Computed values

Crystal & System & Theory & Remark & Result \\
\hline
thermal ALD of Mo on Mo(110) using bis(ethylbenzene)molybdenum followed by (CH₃)₃CNH₂ & doses: 10 Pa for 2 s then 100 Pa for 10 s, with 5 s purges, PhEt: ethylbenzene & a mean-field microkinetic model on optB88-vdW//rev-vdW-DF2 (worse than guessing on published processes) & this model missed its lab check; the model has no sink for the precursor's carbon, so any that stays limits growth; no growth of Mo, with solid C favoured; that may be false, as this functional puts deposition too far uphill & net number of Mo atoms deposited per unit area per cycle at 200 °C 0.00 atoms/nm²; net number of Mo atoms deposited per unit area per cycle at 300 °C 0.00 atoms/nm²; net number of Mo atoms deposited per unit area per cycle at 400 °C 0.00 atoms/nm² \\
thermal ALD of MoSi₂ on Si-terminated tetragonal MoSi₂(112) using Mo(CO)₆, Si₂Cl₆ and H₂ in sequence & doses: 10 Pa for 2 s then 100 Pa for 10 s then 100 Pa for 10 s, with 5 s purges & a mean-field microkinetic model on RPBE//rev-vdW-DF2 (worse than guessing on published processes) & this model missed its lab check; the model has no sink for the precursor's carbon, so any that stays limits growth; no growth of MoSi2; that may be false, as this functional puts deposition too far uphill & net number of Mo atoms deposited per unit area per cycle at 400 °C 0.00 atoms/nm²; net number of Si atoms deposited per unit area per cycle at 400 °C 0.00 atoms/nm² \\